Task: estimate the hybrid DFT (HSE06) result for the (100) surface of Sr2CeO4 [Pbam] (ending in O over O and Sr, from the bulk band edges).
Answer: IP 6.14 eV

Task: estimate the DFT (r2SCAN) result for the monoclinic CuO6PtSr3 (0 0 1) surface [C2/c, no. 15] (O termination above SrCu, from the bulk band edges).
Answer: IP 4.11 eV

Q: What does hybrid DFT (HSE06) give for the triclinic AlBi2BrCl4Se2 (1 0 1) surface [P-1, no. 2] (a half-occupied layer of Br termination above Cl, from the bulk band edges)?
A: The IP is 7.05 eV.

Q: What does r2SCAN+rVV10 give for the monoclinic S3SeSi2 (2 0 -1) surface [Cm, no. 8] (S termination above Se, from the bulk band edges)?
A: The IP is 6.19 eV.

Task: estimate the hybrid DFT (HSE06) result for the (001) surface of BiCrO3 [Pnma] (ending in 2 O over O, from the bulk band edges).
Answer: IP 5.14 eV

Task: estimate the DFT (r2SCAN) result for the tetragonal MgP4Si2Sr (1 0 0) surface [I-4, no. 82] (P termination above P and SrMgSi2, from the bulk band edges).
Answer: IP 5.61 eV

Q: What does DFT (r2SCAN) give for the tetragonal Ag2CdO4Si (1 1 0) surface [I-4, no. 82] (a half-occupied layer of AgCd termination above O, from the bulk band edges)?
A: The IP is 4.88 eV.

Task: estimate the r2SCAN+rVV10 result for the monoclinic CuGaSeTe (1 1 -1) surface [Cc, no. 9] (Cu termination above Se, from the bulk band edges).
Answer: IP 4.85 eV

Task: estimate the DFT (r2SCAN) result for the rhombohedral AgBa3BiO6 (11-20) surface [R-3c, no. 167] (Ba2O2 termination above Ba, from the bulk band edges).
Answer: IP 3.57 eV

Q: What does hybrid DFT (HSE06) give for the tetragonal NiP4Si3 (1 1 0) surface [I-42m, no. 121] (NiSiP2 termination above Si2P2, from the bulk band edges)?
A: The IP is 5.66 eV.

Task: estimate the r2SCAN+U result for the monoclinic NiO8P2Sr2 (1 0 0) surface [P21/c, no. 14] (O termination above Sr, from the bulk band edges).
Answer: IP 5.66 eV

Q: What does r2SCAN+rVV10 give for the orthorhombic Ag2SiSnTe4 (1 1 0) surface [Fmm2, no. 42] (Te termination above Te and Ag2SnSi, from the bulk band edges)?
A: The IP is 4.96 eV.

Task: estimate the hybrid DFT (HSE06) result for the trigonal Cd2SeTe (11-20) surface [P3m1, no. 156] (Cd2SeTe termination above Cd2SeTe, from the bulk band edges).
Answer: IP 5.69 eV

Q: What does r2SCAN+rVV10 give for the (101) surface of Ag3CuIn4Te8 [P-4] (ending in Te over Te, 2 In, Te, Te and 2 In, from the bulk band edges)?
A: The IP is 5.11 eV.

Q: What does r2SCAN+U give for the tetragonal MgNiO2 (1 1 0) surface [P4/mmm, no. 123] (MgNiO2 termination above MgNiO2, from the bulk band edges)?
A: The IP is 5.17 eV.

Task: estimate the hybrid DFT (HSE06) result for a (0 1 1) slab of monoclinic potassium hexachlorostannate(IV) (KCl termination above 4 Cl, from the bulk band edges).
Answer: IP 8.06 eV

Q: What does DFT (r2SCAN) give for the hexagonal Ba3Cl3F6In (31-40) surface [P63/m, no. 176] (2 Cl termination above BaCl (out of BaClF6), 2 F (out of BaClF6), Ba, Ba, In, 2 Cl, BaClF4 (out of BaClF6), 6 F (out of BaClF6) and Ba, from the bulk band edges)?
A: The IP is 6.94 eV.

Q: What does DFT (r2SCAN) give for the (310) surface of ZnV2O6 [Pbcn] (ending in 3 O over ZnV2, from the bulk band edges)?
A: The IP is 8.63 eV.

Task: estimate the hybrid DFT (HSE06) result for the (001) surface of Ag2Ga2Te3Se [C2] (ending in Ag over Te, from the bulk band edges).
Answer: IP 5.34 eV

Task: estimate the DFT (r2SCAN) result for a (0 1 0) slab of monoclinic ZnB2O4 (zinc metaborate) [C2/c, no. 15] (Zn termination above 2 O, from the bulk band edges).
Answer: IP 7.15 eV

Q: What does DFT (r2SCAN) give for the monoclinic Bi2Ge2O7 (0 1 0) surface [C2/m, no. 12] (Bi termination above 2 O, from the bulk band edges)?
A: The IP is 5.60 eV.

Q: What does DFT (r2SCAN) give for the (010) surface of Cu2FeSiS4 [Pmn21] (ending in Cu2S2 over SiS, from the bulk band edges)?
A: The IP is 5.19 eV.

Q: What does hybrid DFT (HSE06) give for a (0 0 1) slab of orthorhombic BaTiO3 (BTO) [C2221, no. 20] (O (out of BaO3) termination above Ti, from the bulk band edges)?
A: The IP is 9.13 eV.

Task: estimate the hybrid DFT (HSE06) result for the cubic Ba6O8Zr (1 1 0) surface [Fm-3m, no. 225] (a half-occupied layer of Ba termination above 2 O, from the bulk band edges).
Answer: IP 3.56 eV